First-principles data

crystal, space group, functional, result, measured
trigonal Na₂TeO, P31m, PBE, density 3.266 g/cm³; mean distance to the nearest neighbour 2.170 Å; lattice constant a 8.043 Å; lattice constant c 5.162 Å; mean distance from the Te site to its first shell of neighbours 2.022 Å, -
monoclinic Ge₆SSe₂Te₃, C2/m, PBEsol, density 6.040 g/cm³; mean distance to the nearest neighbour 2.787 Å; lattice constant a 6.991 Å; lattice constant b 12.10 Å; lattice constant c 6.956 Å; β of the conventional cell 109.6 °, -
Mg2SSe, P3m1, PBEsol, density 2.731 g/cm³; mean distance to the nearest neighbour 2.487 Å; lattice constant a 4.121 Å; lattice constant c 19.80 Å; mean distance from the Mg site to its 4 nearest neighbours 2.509 Å, -
rutile TaO2, P42/mnm, PBE, density 9.836 g/cm³; mean distance to the nearest neighbour 2.024 Å; lattice constant a 4.997 Å; lattice constant c 2.880 Å; mean distance from the Ta site to its 6 nearest neighbours 2.065 Å, "density 10 g/cm³ (tetragonal, 298 K), a = 4.709, c = 3.065 Å (tetragonal)"
Al4AsPTe3, P-6m2, PBE, density 4.117 g/cm³; mean distance to the nearest neighbour 2.625 Å; lattice constant a 8.348 Å; lattice constant c 3.987 Å; mean distance from the Te site to its 4 nearest neighbours 2.723 Å, -
tetragonal Mg₃ZnSe₄, P4/mmm, LDA, density 4.906 g/cm³; mean distance to the nearest neighbour 2.649 Å; lattice constant a 3.788 Å; lattice constant c 10.72 Å; mean distance from the Se site to its 6 nearest neighbours 2.679 Å, -
Zr4S3Se5, P3m1, PBE+D3(BJ), density 5.140 g/cm³; mean distance to the nearest neighbour 2.644 Å; lattice constant a 3.613 Å; lattice constant c 24.47 Å; mean distance from the Zr site to its 6 nearest neighbours 2.651 Å, -
CoPtAl2, Fm-3m, PBE, density 9.591 g/cm³; mean distance to the nearest neighbour 2.587 Å; lattice constant a 5.975 Å; mean distance from the Pt site to its 8 nearest neighbours 2.587 Å, -
Cu4PtNi2Al, R-3m, PBEsol, density 10.37 g/cm³; mean distance to the nearest neighbour 2.458 Å; lattice constant a 4.061 Å; lattice constant c 19.96 Å; mean distance from the Cu site to its 14 nearest neighbours 2.655 Å, -
trigonal CdCu₃O₄, P3m1, PBE, density 5.955 g/cm³; mean distance to the nearest neighbour 1.985 Å; lattice constant a 3.266 Å; lattice constant c 11.08 Å; mean distance from the Cu site to its 4 nearest neighbours 1.981 Å, -
ZnSe, -, PBEsol, density 5.348 g/cm³; mean distance to the nearest neighbour 2.442 Å; lattice constant a 5.639 Å; mean distance from the Se site to its 4 nearest neighbours 2.442 Å, "density 5.28 g/cm³ (sphalerite), a = 5.67 Å (zincblende, 300 K)"
trigonal Zr₃S₄Se₂, P3̄m1, PBE+D3(BJ), density 4.566 g/cm³; mean distance to the nearest neighbour 2.599 Å; lattice constant a 3.665 Å; lattice constant c 17.50 Å; mean distance from the Zr site to its 6 nearest neighbours 2.600 Å, -